[rev-vdW-DF2] substitutional N on the Si site 2.3 Å below the Mo/Si-terminated (110) surface of tetragonal MoSi2, N moves off-site on relaxation (remark: this method missed its lab check on pure metals): substitutional incorporation energy (N source: gaseous NH3 minus 3/2 H2, Si sink: crystalline Si) = 3.44 eV, ΔE_seg (this site minus the equivalent site at 4.5 Å depth) = -0.38 eV
[BEEF-vdW on rescaled rev-vdW-DF2 geometries] Ga in place of one Ni atom in the top plane of the ferromagnetic Ni(111) surface (remark: the same calculation in rev-vdW-DF2 missed its lab check on pure metals): energy to replace one nickel atom with gallium, referred to gaseous GaH3 less 3/2 H2 and to ferromagnetic solid nickel = -2.81 eV, ΔE_seg (this site minus the equivalent site at 4.0 Å depth) = -0.53 eV